Simulation summary

At the HISS+SOC level, the (110) surface of CaLaS₂ [P4/mmm, tetragonal] (d_slab = 11.5 Å) shows an electronic density of states near the Fermi level (within about 0.2 eV) of 0.279 states/eV per atom. At the PBEsol level, the (11-20) surface of Hf2AlN [R-3m] (7.9 Å film) shows an electronic density of states near the Fermi level (within about 0.2 eV) of 0.523 states/eV per atom.